compound  system  functional  remark  +2/+1 CTL relative to the SnO VBM [eV]
O monovacancy near the interface of SnO(001) capped with amorphous Al2O3  7.6 Å deep in SnO, measured from interface 2, 4-fold coordinated by Sn  TASK  one site in one model; one charge is only metastable; not converged with the cell's size; the same calculation in HSE06 missed its lab check  -0.31